Computed values

When B2Mn3 (101) (P4/mbm) (5.1 Å thick layer) is calculated with DFT-PBEsol, the work function is 4.33 eV.
When GaNiO6Sn2 (R3) is calculated with BLYP, the density of states within about 0.4 eV of the Fermi level is 0.247 states/eV per atom, the spin polarisation near the Fermi level is -73.91 % and the largest spin moment on one atom is 1.355 μB.
When a substitutional Zr dopant (12-fold site) in W (Pm-3n) (1 in every 32 substituted) is calculated with HISS, the density of states within about 0.4 eV of the Fermi level is 0.342 states/eV per atom.
We ran DFT-PBEsol on Ru5Sc4W (P4/mmm) and found that its density of states within about 0.2 eV of the Fermi level is 0.602 states/eV per atom, its shear modulus (Hill average) is 77.58 GPa, its Young's modulus (Hill average) is 203.0 GPa, its elastic constant C11 is 306.1 GPa, its elastic constant C12 is 121.9 GPa and its elastic constant C13 is 109.8 GPa.
When a substitutional Rh impurity at the W site in tetragonal CaO4W (25% Rh doping) is calculated with WC, the net spin moment of the cell is 1 μB and the largest spin moment on one atom is 0.385 μB.
When a two-dimensional (2D) nanosheet of AlCuTe2 is calculated with hybrid DFT (HSE06), the calculated widest gap near the Fermi level is 1.992 eV and the calculated gap between filled and empty levels is 1.992 eV.
When the (100) surface of HgZn4Te5 (Imm2) (4.3 Å film) is calculated with PET-OMAD-S+D3(BJ) (machine-learned potential), the surface energy is 0.47 J/m².
We ran PET-MAD-S 1.6 (machine-learned potential) on HfSb4Ta4 (I4/m) and found that its volume is 21.5 Å³ per atom.
When the (100) surface of Mg3PdCu (Cmcm) (4.5 Å film) is calculated with hybrid DFT (HSE06) (remark: doubtful), the density of states within about 0.2 eV of the Fermi level is 0.437 states/eV per atom.
We ran HSE12s on ordered MgSe0.8Te0.2 (100) (I-4m2) (4.3 Å thick layer) and found that its ionization potential is 6.27 eV.
We ran DFT (r2SCAN) on a substitutional Hg impurity at the Na site in AgF2Na (R-3m) (1 in every 7 substituted) and found that its substitution energy is 4.76 eV.
We ran DFT (r2SCAN) on a neutral missing S atom (site 6 of 7) in Mo3ReS7Te (Pm) (pure-element reservoirs, 24-atom supercell) (remark: doubtful: it includes the strain energy of another functional's geometry) and found that its defect formation energy is 3.01 eV.
When the (10-10) surface of CdSn3Se4 (R-3m) (4.8 Å film) is calculated with HISS, the calculated smallest direct gap is 0.964 eV.
We ran DFT (r2SCAN) on a substitutional Se impurity at the C site in 2H-CSi (1 in every 36 substituted) and found that its lattice constant a is 3.093 Å, its lattice constant c is 5.089 Å, its mean distance from the doped site to its 4 nearest neighbours is 2.292 Å and its change in volume per atom is 1.935 %.
When a substitutional Pt impurity at the Ni site (site 1 of 3) in Ca2Ni3P4 (P-4m2) (1 in every 12 substituted) is calculated with DFT-PBEsol, the density of states within about 0.4 eV of the Fermi level is 0.478 states/eV per atom.
We ran DFT (r2SCAN) on PdRh2Sn (I4/mmm) and found that its lattice constant a is 4.111 Å, its lattice constant c is 7.324 Å, its density is 11.56 g/cm³, its mean distance to the nearest neighbour is 2.753 Å and its shortest distance between two atoms is 2.753 Å.